Simulation summary

Cd<sub>2</sub>MgSSe<sub>2</sub> [Cmc2<sub>1</sub>], nitrogen atom occupying a sulfur lattice site (N<sub>S</sub>) by DFT-HSE06 (remark: further charges may be stable) -> transition level ε(1-/0) measured from the VBM 0.44 eV, transition level ε(1-/0) measured down from the CBM 2.03 eV
PbZrO3 [Pbam], interstitial O by r2SCAN with HSE06 band edges (remark: From another starting structure this defect rearranged the whole cell, so a lower form exists, its energies are upper limits, and its levels may be wrong) -> transition level ε(0/2+) measured from the VBM 0.66 eV, transition level ε(0/2+) measured down from the CBM 3.20 eV, transition level ε(2-/0) measured from the VBM 1.36 eV, transition level ε(2-/0) measured down from the CBM 2.49 eV
Ba2AlNbO6 [Fm-3m], Si on Al's site by DFT-HSE06 (remark: further charges may be stable) -> transition level ε(0/1+) measured from the VBM 3.91 eV, transition level ε(0/1+) measured down from the CBM 0.57 eV
Au<sub>2</sub>BaS<sub>4</sub>Sn [C222<sub>1</sub>], lanthanum atom occupying a barium lattice site (La<sub>Ba</sub>) by DD-RSH-CAM -> transition level ε(1-/1+) measured from the VBM 1.54 eV, transition level ε(1-/1+) measured down from the CBM 0.28 eV
Ca<sub>3</sub>O<sub>4</sub>Sr [Pm-3m], nitrogen atom occupying an oxygen lattice site (N<sub>O</sub>), on the 1b lattice site at 0.5, 0.5, 0.5 by DFT-HSE06 -> transition level ε(0/1+) measured from the VBM 0.91 eV, transition level ε(0/1+) measured down from the CBM 4.12 eV, transition level ε(1-/0) measured from the VBM 2.14 eV, transition level ε(1-/0) measured down from the CBM 2.89 eV
La2Ti2O7 [P21], interstitial La by r2SCAN with HSE06 band edges (remark: further charges may be stable) -> transition level ε(2+/3+) measured from the VBM 3.80 eV, transition level ε(2+/3+) measured down from the CBM 0.68 eV
C-type scandium(III) oxide, vacancy–zirconium defect pair (V<sub>Sc</sub>–Zr<sub>Sc</sub>) by PBE0 (remark: the host may rearrange around Zr_Sc–v_Sc(+1)) -> transition level ε(2-/1+) measured from the VBM 1.95 eV
wurtzite zinc(II) oxide [P6<sub>3</sub>mc], gallium atom occupying a zinc lattice site (Ga<sub>Zn</sub>) by DD-RSH-CAM (remark: further charges may be stable) -> transition level ε(0/1+) measured from the VBM 3.89 eV, transition level ε(0/1+) measured down from the CBM 0.03 eV [lab value: ZnO (P63mc): defect level below the conduction band 54.6 meV (for Ga, donor, photoluminescence); ZnO (wurtzite, P63mc): defect level below the conduction band 54.5 meV (for Ga, donor, Zn site)]
Al<sub>7</sub>GaN<sub>8</sub> [Cm], interstitial nitrogen (N<sub>i</sub>) by DFT-HSE06 -> transition level ε(3-/1-) measured from the VBM 5.06 eV, transition level ε(3-/1-) measured down from the CBM 0.17 eV
AlCuHg<sub>2</sub>S<sub>4</sub> [I-4], aluminum-on-copper antisite defect (Al<sub>Cu</sub>) by r2SCAN with HSE06 band edges (remark: further charges may be stable) -> transition level ε(1+/2+) measured from the VBM 1.30 eV, transition level ε(1+/2+) measured down from the CBM 0.03 eV, transition level ε(0/1+) measured from the VBM 1.33 eV, transition level ε(0/1+) measured down from the CBM 0.01 eV
Zn3InGaO6 [R3m], Mg on Ga's site by r2SCAN with HSE06 band edges (remark: further charges may be stable) -> transition level ε(1-/0) measured from the VBM 0.51 eV, transition level ε(1-/0) measured down from the CBM 2.28 eV
CaO<sub>4</sub>Y<sub>2</sub> [Cmcm], hydrogen interstitial (H<sub>i</sub>) by DFT-HSE06 -> transition level ε(1-/1+) measured from the VBM 3.95 eV, transition level ε(1-/1+) measured down from the CBM 0.77 eV